[r2SCAN+rVV10] biaxially strained H-covered Si(001)-(2×1), ε = +3.0%, reaction H* + H* → H2(g) (recombinative desorption; both atoms leave one Si atom) with both atoms from the first of two neighbouring top atoms that aren't dimerised (SiH-H and SiH-H), 2.51 nm² surface cell (remark: this method missed its lab check on barriers; includes a rearrangement after desorption; the saddle may be that of another motion): overall energy barrier including desorption (largest rise from any state to a later one) = 1.98 eV
[r2SCAN with semicore states] a-InGaZnO4, In atom (bonded to 6 O at 2.14 to 2.38 Å), quenched, defect-free, sample ID 5 (remark: such values missed their lab check, which had only other elements; a learned potential made the glass; the sign means little, as η is near 1): ¹¹⁵In NMR quadrupolar coupling parameter C_Q = 170 MHz
[DD-PBE0 on HSE06 geometries] m-zirconium dioxide, substitutional C impurity at the O site, charge +2, spin 1, on the O site with 3 Zr at a mean 2.09 Å, about C1 symmetry, nucleus: Zr with 6 O at 2.03 to 2.32 Å and 1 C at 2.44 Å, 2.44 Å from the atom with the most spin (remark: this charge is never the stable one; the ground state is unsure; the isotropic part lacks core polarization): b(⁹¹Zr) (axial hf coupling, A∥ = a + 2b) = -5.43 MHz
[ωB97X-D3(BJ)] gaseous SbOBr, name: bromooxoantimony: stockholder (Hirshfeld) charge on Sb = 0.58 e, stockholder (Hirshfeld) charge on O = -0.41 e, stockholder (Hirshfeld) charge on Br = -0.17 e
[r2SCAN+rVV10] a free-standing (101) film of 6 cation layers cut from tetragonal (P42/nmc) HfO2, indexed on a 3.6 × 3.6 × 5.2 Å cell, bare, doped with 1 La for Hf and 1 interstitial H per 45 Å² cell, dopants in the second cation layer (remark: this method missed its lab check; the doped film is only metastable; the doped film is only metastable with the dopants in the middle): E_seg vs. slab center (negative favors segregation) = -0.840 eV per La
[r2SCAN+rVV10] perovskite-type SrTiO3 incorporating 1 Ga on the Ti sublattice and 1 H in the interstices per 4 formula units, configuration: lowest-energy found, stress: none, space group: Pm (remark: not checked against measurements): average Sr bond length = 2.720 Å, minimum first-shell bond length R_min of Sr = 2.572 Å, effective number of neighbours coordinating strontium = 10.9, maximum displacement of strontium atoms from their ideal sites = 0.13 Å, average Ti bond length = 1.942 Å, minimum first-shell bond length R_min of Ti = 1.810 Å
[r2SCAN+rVV10] NF3 adsorbed on bare cubic TaN(100), distorted, coverage 0.65 per nm², reacted: split into N (on Ta) and 3 × F (on Ta), 3 F-N bonds opened (remark: the thin slab distorts; the surface is metastable, as it has a lower form): shortest N_ads–Ta_surf bond distance = 1.83 Å, shortest F_ads–Ta_surf bond distance = 1.88 Å
[ωB97M-V with measured sublimation enthalpies and rev-vdW-DF2's formation energy of the solid] reaction RuCl2(CO)3(g) + 4 [AlH(CH3)2]2(g) → RuAl6(s) + 2 AlCl(g) + 3 CO(g) + 4 H2(g) + 16 CH3(g) (remark: this method missed its lab check): enthalpy of reaction at 298 K = 29.88 eV
[HSE06 ΔSCF on r2SCAN geometries] amorphous In-Ga-Zn oxide (In:Ga:Zn = 2:1:1), O atom (neighbours Ga at 1.94 Å (which has 4 O), Zn at 2.06 Å (5 O), In at 2.07 Å (6 O), In at 2.23 Å (5 O)), defect-free, quenched sample 4 (remark: not checked against measurements; a learned potential made the glass): O 1s core-level binding energy shift relative to the O average in the defect-free film = 0.14 eV
[r2SCAN meta-GGA] a-InGaZnO (In:Ga:Zn = 2:2:1), H atom (of a hydroxyl; nearest O at 0.975 and 2.08 Å; its O has Zn at 2.00 Å (which has 4 O), Ga at 2.01 Å (6 O), In at 2.31 Å (6 O)) at interstitial H (charge -1; as a hydroxyl; nearest metals Ga at 2.4 Å, In at 2.4 Å, Zn at 2.5 Å, Zn at 2.7 Å and In at 3.1 Å) (remark: such values missed their lab check, which had only other elements; a learned potential made the glass; metals trap two of the electrons, and in HSE06 such forms are almost never as stable as charge +1; includes a lasting rearrangement of the glass): ²H quadrupole coupling constant C_Q = 0.263 MHz, quadrupolar asymmetry = 0.02
[r2SCAN+rVV10] yttrium-doped Hf0.5Zr0.5O2, antipolar orthorhombic phase (Pbca), 6.25% of cation sites doped, 1.56% of oxygen sites vacant as compensation, 0% biaxial strain relative to the polar phase's (111) plane, lowest-energy orientation for this phase, one Hf15Zr15Y2O63 SQS cell: average Bader charge of Y = 2.24 e, average Bader charge of Hf = 2.73 e, average Bader charge of Zr = 2.69 e, average Bader charge of O = -1.36 e
[PBE0-D3(BJ)//ωB97X-D3(BJ)] gas-phase dissociative ionization e⁻ + ZrCpBr2 → ZrCpBr + Br⁺ + 2 e⁻ (remark: not checked against measurements): thermodynamic threshold energy at 0 K = 16.17 eV
[r2SCAN+rVV10//rev-vdW-DF2] reaction 2/3 Ru3(CO)12(g) + Si3H8(g) → Ru2Si3(s) + 8 CO(g) + 4 H2(g) (remark: this method missed its lab check, putting depositions too far uphill): E_elec(products) − E_elec(reactants) = 3.01 eV, Gibbs free energy of reaction at 200 °C and 1 bar partial pressure of each gas = -4.01 eV, Gibbs free energy of reaction at 300 °C and 1 bar partial pressure of each gas = -5.34 eV, Gibbs free energy of reaction at 400 °C and 1 bar partial pressure of each gas = -6.65 eV
[HISS] Si dangling bond (backed by three N) with added Cl near the interface of SiO2 on Si3N4, 6.8 Å into the a-Si3N4 from interface 1 (remark: one site in one model; a metastable level in HSE06; the glass itself may hold the carrier; a lower structure may be missing; the same calculation in HSE06 missed its lab check): +1/0 trap level above the valence band edge of amorphous Si3N4 = 0.60 eV
[harmonic transition-state theory on RPBE//rev-vdW-DF2] reaction B2* → 2 B* on Si-terminated C54-TiSi2(111) (remark: the surface itself rearranges; the saddle has no imaginary mode on a rigid slab; the barrier may be too low, as DFT didn't follow the whole path): log10 of the reverse rate constant in s⁻¹ at 300 °C, per site at unit coverages = 1.4
[r2SCAN on r2SCAN+rVV10 geometries] Mg-for-Al substitution at the (10-10) 180° domain wall of wurtzite-structure AlN, zigzag inversion domain boundary (IDB*), charge state q = -1, one defect per 185 Å² of wall, planar wall motion (remark: not checked against measurements; uncorrected for its images' field, which can attract the wall): barrier to the wall stepping through the defect in the more favourable direction = 5.668 eV, activation energy of the single wall step that crosses the defect, taken in the harder direction = 5.867 eV, highest overall energy barrier for domain-wall motion past the defect in the easier direction = 6.095 eV, overall migration barrier of the domain wall past the defect in the harder direction = 6.095 eV
[r2SCAN+rVV10//rev-vdW-DF2] surface dissociation of adsorbed I2 to 2 adsorbed I atoms on the silicon-terminated (10-12) facet of NbSi2 (remark: not checked against measurements): ΔE_rxn (species adsorbed separately) = -2.96 eV
[rev-vdW-DF2] Mo(C6H6)(CO)3 in the solid state, P21/m molecular crystal with 2 formula units in the primitive unit cell (remark: this method missed its lab check on differences between like compounds; probably too high, as the crystal has no thermal expansion or disorder; a very soft mode may overstate the entropy and pressure): entropy of sublimation at 298 K and 1 bar = 199 J/(mol K)
[rev-vdW-DF2] SiH3Cl(ads) → SiH3(ads) + Cl(ads) on NiSi(010) (Ni/Si termination, b < a < c) (remark: this method missed its lab check): activation barrier relative to the adsorbed reactant = 0.23 eV, E_TS relative to the gas-phase reactant = -0.73 eV
[r2SCAN meta-GGA] a regular Zn-O bond near the interface of amorphous SiO2 on amorphous InGaZnO4, 0.6 Å into the amorphous SiO2 from interface 1, total charge 0, reaction: among the atoms of Zn-O + NH3, a step that breaks In-O, In-O, Zn-O, Zn-O, Zn-O, Si-N and N-H and forms In-O, Zn-N, Zn-O, Zn-N and O-H (remark: one path at one site in one model; may include a change elsewhere in the stack; not checked against measurements): reaction energy = 2.35 eV
[DFT-LDA] anatase TiO2 co-doped with 1 Ca on Ti and 2 F on O sites per 16 formula units, minimum-energy configuration among those examined, no residual stress, sp. gr. P-4m2, anatase parent-cell axes (a ≤ b), monodomain at constant strain and 0 K (remark: the same calculation in r2SCAN+rVV10 missed its lab check): orientationally averaged static dielectric constant = 37.2, total (electronic + ionic) dielectric constant along a = 43.7, static permittivity ε_b = 43.7, static dielectric constant along c = 24.2
[r2SCAN molecular dynamics] tungsten disulfide, recoiling S atom, 2H polytype, bonded to 3 W, 150-atom cell at 0 K, at r2SCAN+rVV10's lattice, kicked about 3° off the line of one of its bonds, towards that neighbour, 3° from pointing at a bonded neighbour, 47° from the c axis, on a line that passes 0.1 Å from the W atom 2.4 Å ahead, one trajectory after a recoil of 17.2 eV: PKA kinetic energy at t = 445.18 fs = 0.16 eV, PKA kinetic energy at t = 662.82 fs = 0.09 eV, PKA kinetic energy at t = 991.93 fs = 0.01 eV
[transition-state theory on r2SCAN+rVV10 (no better than guessing on published processes)] bare ruthenium(0001) versus amorphous HfO2, OH coverage 6.7 nm⁻², initial uptake of tricarbonyl(trimethylenemethane)ruthenium after the inhibitor (dimethylamino)trimethylsilane (100 Pa; a full layer wherever it stays), partial pressure of the precursor: 10 Pa (remark: this method missed its lab check on sticking probabilities; first steps on ideal surfaces, not a film's selectivity; one patch of a glass that a learned potential made; the limits are for a further step that takes 1 s or no time; this approach missed its lab check on selectivity; uptake on HfO2 is rough; uptake on Ru(0001) is rough): lower limit of log10 of the uptake-rate ratio Ru(0001)/HfO2 at 150 °C = 9.5, lower limit of log10 of the uptake-rate ratio Ru(0001)/HfO2 at 250 °C = 7.7, upper limit of the common logarithm of the uptake rate on Ru(0001) divided by that on HfO2, 150 °C = 10.8, upper limit of the common logarithm of the uptake rate on Ru(0001) divided by that on HfO2, 250 °C = 11.2
[DFT (PBEsol)] zb-GaN:Ca,Si with Ca on 25% and Si on 25% of cation sites, σ = 0, single SQS configuration, Ga24Ca12Si12N48 (remark: the same calculation in HSE06 missed its lab check): calculated bandgap (counting any defect levels) = 1.07 eV
[ωB97M-V//ωB97X-D3(BJ)] gaseous Ga(NH2)2, name: diamidogallium: energy change of the cation on relaxation from the neutral geometry = -1.34 eV, change in anion energy upon geometry optimization from the neutral structure = -0.42 eV
[PW6B95-D3(BJ)//ωB97X-D3(BJ)] gas-phase abstraction Ru(EtCp)2 + OH → Ru(cyclo[C(CH2CH2)CHCHCHCH])(EtCp) + H2O (remark: the same calculation in ωB97M-V missed its lab check on transition metals' reaction enthalpies): enthalpy change of the reaction at 298 K = -69.0 kJ mol⁻¹
[r2SCAN meta-GGA] a-InGaZnO (In:Ga:Zn = 5:1:3), O atom (bonded to 4 Zn; 3.95 Å from the defect) at interstitial H (charge -1; as H on metal; nearest metals In at 1.8 Å, Zn at 1.9 Å, In at 2.7 Å, Zn at 2.8 Å and Zn at 3.6 Å) (remark: not checked against measurements; a learned potential made the glass; usually not the lowest form at this charge; without the cell's charged background, about 0.2 eV higher per unit of positive charge; with the core hole its sign may differ): O 1s BE shift (initial state only) vs. mean O BE of the defect-free film = -0.24 eV, initial-state oxygen 1s core-electron binding energy minus that of the same atom without the defect = -0.05 eV
[r2SCAN+rVV10] NH2-terminated AlN(0001) with NH3 replacing NH2 on one in four of the top Al atoms, surface N atom (bonded to 3 H and Al; donating 3 H bonds to N; level with the surface's top heavy atom; one of 3 alike) (remark: the slab has an unscreened polarization field): smallest bond length d(N–H) = 1.02 Å, maximum bond distance r_max(N–H) = 1.04 Å, N–Al bond length = 1.93 Å, min. donated HB length (H···N) = 1.90 Å
[PBE0-D3(BJ)] gaseous MoHCl3(thf)2, thf: tetrahydrofuran: total dipole moment = 6.79 D, E_HOMO = -6.04 eV, calculated HOMO–LUMO gap = 3.47 eV, zero-point vibrational energy = 658.2 kJ mol⁻¹, entropy at 298 K and standard pressure = 585 J/(mol K), harmonic ν̃ of the most intense IR band = 900 cm^-1
[LAK on r2SCAN geometries] a-InGaZnO (In:Ga:Zn = 2:3:1), In atom (with a share of the trapped electrons; neighbours O at 2.11, 2.16 and 2.21 Å; nearest metal Ga at 2.68 Å; 3.5 Å from the defect) at interstitial H (charge -1; as a hydroxyl; nearest metals Ga at 2.4 Å, In at 2.6 Å, Ga at 2.6 Å, In at 3.0 Å and Zn at 3.1 Å) (remark: such values missed their lab check, which had only other elements; a learned potential made the glass; metals trap two of the electrons, and in HSE06 such forms are almost never as stable as charge +1): ¹¹⁵In NMR quadrupolar coupling parameter C_Q = -352 MHz, quadrupolar asymmetry = 0.56
[optB88-vdW//rev-vdW-DF2] surface reaction MoF2_ads → MoF_ads + F_ads on Mo(110) with 6.2 × 10¹⁴ cm⁻² of preadsorbed I, surface cell area 1.12 nm² (remark: this method puts whole depositions too far uphill): ΔE_rxn (species adsorbed separately) = -0.17 eV
[RPBE on r2SCAN geometries] Si substituting for Ta in amorphous Cu50Ta50, arithmetic mean over sites (remark: the same calculation in r2SCAN missed its lab check; a learned potential made the glass; only 1 site gave a value; sites were chosen for an easy hop of the host's atom): ΔE_a vs Ta self-diffusion, vacancy hop (barrier difference − binding) = 0.18 eV